r2SCAN+rVV10 gives gadolinium bismuth telluride (GdBiTe3) in R3m, rhombohedral a bulk elastic modulus of 30 GPa. DFT-r2SCAN predicts that ZnSbO3 in R3 has a ρ of 6.58 g/cm³, a ΔE vs. competing phases of 174 meV/atom and a cohesive energy of 3.90 eV/atom. DFT-r2SCAN gives a (0 2 1) slab of tin vanadium oxide (SnVO4) in Cmmm, orthorhombic a specific surface energy of 0.75 J/m². DFT-r2SCAN predicts that Sr3Zn4Al2 in C2/m has a net magnetization of 0.00 μB/atom. DFT-r2SCAN gives 3C-SrIrO3 a net magnetization of 0.20 μB/atom. vdW-DF3-opt2 predicts that Ba2PdCu in P63/mmc has a ΔHf of -0.34 eV/atom. r2SCAN+U predicts that langbeinite-type Tl2Mn2(SO4)3 (remark: the magnetic order is undecided) has a net magnetization of 0.00 μB/atom. DFT-r2SCAN predicts that Pr5As4S in I4/m has a ΔHf of -1.91 eV/atom.